{"formula": "(11-23) Sc2Fe3Al surface", "sg": "P63/mmc", "xc": "r2SCAN", "γ_surf [J/m^2]": 1.9}
{"formula": "HfTaTc2", "sg": "Fm-3m", "xc": "r2SCAN", "incompressibility [GPa]": 233}
{"formula": "K2Sn2O3", "sg": "Pnma", "xc": "HSE06", "calculated bandgap energy [eV]": 3.4}
{"formula": "Mg6B14O26(SO4)", "sg": "R3", "xc": "r2SCAN", "calculated bandgap energy [eV]": 5.2}
{"formula": "(0001) Hf5Pd3 surface", "sg": "P63/mcm", "xc": "r2SCAN", "γ_surf [J/m^2]": 1.7}
{"formula": "MgGeP2", "sg": "I-42d", "xc": "r²SCAN+rVV10", "ΔHf [eV per atom]": -0.4}
{"formula": "WB4", "sg": "R-3m", "xc": "r²SCAN+rVV10", "magnetic moment per atom [μ_B/atom]": 0.0}
{"formula": "Li7CuGa8Te16", "sg": "P-4", "case": "(210) surface", "xc": "r2SCAN", "γ_surf [J/m^2]": 0.5}